First-principles data

Q: What does RPBE ΔSCF on r2SCAN+rVV10 geometries give for an N atom (in NH2; bonded to 2 H, and to 2 Al of the surface; one of 2 alike) of the adsorbed product of the step N2H4 → NH2* + NH2* (N2H4 dissociates at its N-N bond) on pristine aluminum (111) substrate (coverage 0.91 per nm²) (remark: its lab check passed, but had no case like this; the product may have lower forms)?
A: The N 1s BE (vs. E$_F$, one-point calibration to experiment) is 398.80 eV.

Task: estimate the ωB97M-V/SMD//B3LYP-D4 with 12 explicit outer waters result for [Sb(H$_3$SiO$_4$)$_2$(OH)(H$_2$O)] dissolved in water (seesaw, singlet, ligand bound by 2 O, protonated at O ×6; ligand, in any protonation state: silicate).
Answer: summed IAO partial charge of the outer waters 0.21 e

Q: What does RPBE//rev-vdW-DF2 give for the CN(a) → C(a) + N(a) step on a Ni$_2$Al$_3$(10-11) slab with Al termination (remark: not checked against measurements)?
A: The energy of reaction with all species adsorbed separately is -1.80 eV.

Q: What does PBEsol on HSE06 geometries give for a vacancy on the O sublattice adjacent to a Ti-for-Hf substitution in hafnon (hafnium silicate) (charge +1, spin 1/2, about Cs symmetry, nucleus: O with 1 Si at 1.62 Å, 1 Ti at 2.02 Å and 1 Hf at 2.20 Å, 2.02 Å from the atom with the most spin) (remark: the sign means little, as η is near 1)?
A: The ¹⁷O quadrupole coupling constant is -2.37 MHz.

Q: What does PBEsol give for hexagonal cobalt (P6$_3$/mmc) (in shear on (11-22) along [-1-123], other stresses relaxed)?
A: The modulus of rigidity at low strain is 142 GPa.

Q: What does r2SCAN molecular dynamics give for a recoiling Ga atom in GaP (F-43m) (bonded to 4 P, 144-atom cell at 0 K, kicked along [-1 -0.72 0.65], 11° from pointing at a bonded neighbour, on a line that passes 0.5 Å from the P atom 2.3 Å ahead)?
A: The peak displacement of the struck atom (6.91 eV recoil) is 1.33 Å, the peak displacement of the struck atom (8.29 eV recoil) is 1.31 Å, the peak displacement of the struck atom (9.95 eV recoil) is 1.57 Å, the peak displacement of the struck atom (11.9 eV recoil) is 2.00 Å, the peak displacement of the struck atom (14.3 eV recoil) is 2.48 Å and the peak displacement of the struck atom (15.7 eV recoil) is 2.62 Å.

Task: estimate the r2SCAN on r2SCAN+rVV10 geometries result for a surface Si atom (bonded to 3 N, and to Cl of the adsorbate; 0.3 Å above the adsorbate-free surface's top heavy atom; one of 2 alike) beside intact adsorbed BCl3 on bare (10-10)-oriented β-Si$_3$N$_4$ surface (coverage 0.76 per nm²) (remark: at best metastable, as a reacted form is lower; a bond of the surface opens).
Answer: ground-state QTAIM charge of Si 3.02 e and QTAIM charge of Si in the presence of the core hole, including the hole's charge 2.85 e

Q: What does rev-vdW-DF2 give for MoO$_2$Br$_2$ adsorbed on Si-terminated Mo$_3$Si(110) precovered with 11.8 O per nm² (1.35 nm² cell) (remark: the surface itself rearranges; the layer rearranges into a higher form than its reference, and a lower one may exist; the layer has a lower arrangement that the search missed)?
A: The shortest Mo-Si distance (adsorbate Mo, surface Si) is 2.44 Å, the d$_{min}$(Mo_ads-Mo_surf) is 2.75 Å, the shortest Br-Mo distance (adsorbate Br, surface Mo) is 2.95 Å, the shortest O-Si distance (adsorbate O, surface Si) is 1.67 Å, the shortest O-Mo distance (adsorbate O, surface Mo) is 2.18 Å and the d$_{max}$(Mo-Br) within the adsorbate is 2.56 Å.

Q: What does rev-vdW-DF2//r2SCAN+rVV10 give for the ligand transfer F* + Al(CH3)3 → CH3* + AlF(CH3)2, which hands CH3 to the added Al atom (originally bonded to 5 F; already with 2 CH3 in place of as many F) on α-AlF$_3$(01-12) with a single AlF$_3$ ad-unit (1.92 nm² cell) (remark: not checked against measurements; other bonds change too)?
A: The final-state energy before desorption, relative to the separated reactants is -0.92 eV.

Q: What does TASK give for a vacancy on the Si site near the interface of the HfO$_2$/SiO$_2$ layers on Si(001) (1.7 Å into the Si from interface 1, the upper (001) face of Si against SiO2, at a site bonded to 4 Si) (remark: one site in one model; one charge is only metastable; includes a wider rearrangement of the stack; not converged with the cell's size; the same calculation in HSE06 missed its lab check)?
A: The energy of the -1/-2 charge transition level above the valence-band maximum of silicon is 1.09 eV.

Task: estimate the HSE06 on r2SCAN+rVV10 geometries result for polar orthorhombic (Pca21) Hf0.5Zr0.5O2 with Er on 6.25% of the cation sites and compensating vacancies on 1.56% of the O sites (clamped to the polar phase's (001) plane at +2% biaxial strain, in its own lowest orientation, one quasi-random Hf15Zr15Er2O63 cell) (remark: not checked against measurements; 4f levels left out).
Answer: offset of the highest occupied level from that of the polar Pca2_1 film, aligned at the anions -0.02 eV and lowest unoccupied level relative to that of the polar Pca21 film, aligned at the anions 0.05 eV

Q: What does optB88-vdW//rev-vdW-DF2 give for the elementary step CH$_3$CH$_2$OH* → CH$_3$CHOH* + H* on PF$_3$-covered Ir(111) with 2.9 preadsorbed PF$_3$ per nm² (1.03 nm² cell) (remark: the same calculation in rev-vdW-DF2 missed its lab check on clean surfaces' barriers; any barrier to entering the layer is left out)?
A: The energy of the activated complex relative to the reactant in the gas phase is -0.18 eV.